crystal, symmetry, measured, theory, remark, ΔE_f [eV/atom]
ZrCuGa, P6₃/mmc, -, HSE06, -, -0.48
HfZr₄C₄P, I4/mmm, -, SCAN, doubtful: it includes the strain energy of another functional's geometry, -1.02
VNi₂Si₃, R3m, -, PBEsol, -, -0.42
Zr₄Ru₂NiGa, R3̄m, -, SevenNet-0 (machine-learned potential), -, -0.53
P₂TeSe₈, C2/m, -, r²SCAN+D3(BJ), doubtful: it relaxed to a cell whose proportions differ from the given one's by over 8%, 0.05
CrMnSe₄, C2/m, -, r²SCAN+rVV10, doubtful: it includes the strain energy of another functional's geometry, -0.68
Ag₁₂Sn₂BiPb, I4/mmm, -, r²SCAN, -, 0.07
La₂P, I4/mmm, -, PBEsol, -, -1.00
Ge4Se3Te, Pm, -, rev-vdW-DF2, -, -0.19
AlGaSe₃, Pmm2, -, PBEsol, -, -0.67
ZnSnHg₄S₂Se₄, Cm, -, PET-OMat-S (machine-learned potential), -, -0.27
PuSb (plutonium antimonide), P6₃/mmc, PuSb (Fm-3m): formation enthalpy = -150 kJ/mol (298 K), TM, -, -0.71
BaVAsO₆, P3̄1c, -, HSE06, -, -2.22
Y₅Pt₄, C2/m, -, r²SCAN, -, -1.23
CaRuN₃, Cmcm, -, PBEsol, -, -0.25
Ag₂Co₃, I4/mmm, -, PBEsol, -, 0.24